Simulation summary

compound  symmetry  theory  E_form of the lowest-energy stoichiometric antisite pair [eV]
NaTa3O8  P21/c  r2SCAN  2.38